First-principles data

crystal & symmetry & functional & Fermi-level density of states [per eV per atom] \\
\hline
monoclinic Cu2NiSc8 & No. 12 & r²SCAN & 0.57 \\